Simulation summary

According to r2SCAN+rVV10//rev-vdW-DF2, the reaction Mo((CH3)3CN)2(N(CH3)2)2(g) + 12 H2O(g) → Mo(s) + 12 CO(g) + 27 H2(g) + 2 N2(g) (remark: this method missed its lab check, putting depositions too far uphill) has a reaction energy from total electronic energies of 28.83 eV, a ΔrG at 200 °C, pi = 1 bar for every gas of 5.61 eV, a ΔrG at 300 °C, pi = 1 bar for every gas of 2.00 eV and a ΔrG at 400 °C, pi = 1 bar for every gas of -1.67 eV.